First-principles data

r²SCAN gives monoclinic CaB₂O₄ (P2₁/c, #14) an enthalpy of formation of -2.90 eV atom⁻¹. When CaB2O4 (Pbcn) is measured, the formation enthalpy is -2030.9 kJ/mol (single crystal, 298 K).
r²SCAN predicts that orthorhombic Ca₂AsN₃ (Cmc2₁, #36) has a volume per atom of 15.1 Å^3/atom.
r2SCAN+rVV10 gives TlGeSe (R-3m) (remark: without spin-orbit coupling) a calculated bandgap of 0.00 eV.
r²SCAN predicts that orthorhombic Zn₃PtO₅ (Pmn2₁, #31) has an enthalpy of formation of -1.31 eV atom⁻¹.